Compound & Case & Method & Remark & Isotropic 14N hyperfine parameter at the most spin-polarized atom in charge state +4 [MHz] \\
\hline
N replacing O near the interface of an amorphous HfO$_2$ layer on amorphous InGa$_3$Zn$_2$O$_8$ & 1.1 Å into the amorphous HfO2 from interface 1, at a site bonded to 3 Hf & HSE & one site in one model; this method missed its lab check & 33.8 \\